In the lab, La1 O3 Y1 (Pnma) shows a static permittivity of 29 (film, La2O3 and Y2O3 combined 1:1). Within r2SCAN, La1 O3 Y1 (No. 5) is found to have a static εr of 15.3.
Within r2SCAN and r2SCAN+rVV10, Br9 Hf2 Rb1 (No. 13) is found to have a static εr of 7.0.
As measured, V2O5 (Pmmn) has a static permittivity of 13.84. Within r2SCAN, V2O5 (Pbam) is found to have a static εr of 46.0.
Within r2SCAN+U and HSE06, Mn2 O5 V1 (No. 15) is found to have a static εr of 15.0.
Within r2SCAN, Bi2 Ge1 O5 (No. 62) is found to have a static εr of 39.0.
Ag2 Ga2 Se1 Te3 (No. 5) was studied in r2SCAN and r2SCAN+rVV10, where its static εr equals 11.8.
Hf3 Ni4 Sb4 (No. 121) was studied in r2SCAN, where its static εr equals 21.0.
Within r2SCAN and HSE06, F6 Mg1 Ru1 (No. 148) is found to have a static εr of 5.0.
Ag2 Cu1 F6 Mg1 (No. 14) was studied in r2SCAN and HSE06, where its static εr equals 8.6.
Within r2SCAN and r2SCAN+rVV10, In1 Se3 Y1 (No. 160) is found to have a static εr of 11.3.
Hg1 Mg2 S3 (No. 43) was studied in r2SCAN, where its static εr equals 9.3.
Within r2SCAN and r2SCAN+rVV10, Zn2SnSe4 (I-42m) is found to have a static εr of 10.0.
Within r2SCAN+U and HSE06, Cr1 O3 V1 (No. 148) is found to have a static εr of 12.9.
Ag1 Al1 Ge1 Se4 (No. 82) was studied in r2SCAN and r2SCAN+rVV10, where its static εr equals 9.0.
Ca2 O16 Zr7 (No. 148) was studied in r2SCAN, where its static εr equals 21.1.
cubic perovskite LiBaH3 was studied in r2SCAN, where its static εr equals 13.7.
LaInTeO6 (P-31c) was studied in r2SCAN, where its static εr equals 14.1.
orthorhombic Ca2Ge was studied in r2SCAN, where its static εr equals 24.5.
L21 Ru2TiSi was studied in r2SCAN, where its static εr equals 53.9.
Within r2SCAN, Cd3 Na2 O14 P4 (No. 2) is found to have a static εr of 7.8.
Within r2SCAN+U and HSE06, Ca2 Nb1 O6 V1 (No. 2) is found to have a static εr of 33.9.
Within r2SCAN, Au1 Cu1 Mg1 O4 (No. 74) is found to have a static εr of 8.2.
Within r2SCAN and r2SCAN+rVV10, Mg2 Se4 Si1 (No. 121) is found to have a static εr of 7.1.
Ba3 S7 Sb2 (No. 15) was studied in r2SCAN and r2SCAN+rVV10, where its static εr equals 11.2.
Within r2SCAN, Ge1 O4 Sr2 (No. 70) is found to have a static εr of 8.4.
Fe1 O6 Pd1 Te1 (No. 102) was studied in PBEsol+U, where its static εr equals 20.7.
AlWO4 (C2/m) was studied in r2SCAN+U, where its static εr equals 20.2.
Within PBEsol+U, AgRh2F12 (P-1) is found to have a static εr of 6.0.
N3 Sr1 W1 (No. 1) was studied in r2SCAN, where its static εr equals 16.4.
CaAg2V4O12 (P4/nbm) was studied in r2SCAN, where its static εr equals 9.4.
FeTa3(PO4)6 (R3) was studied in r2SCAN+U and HSE06, where its static εr equals 9.6.
Within r2SCAN+U and HSE06, Ca1 O8 P2 U1 (No. 62) is found to have a static εr of 10.4.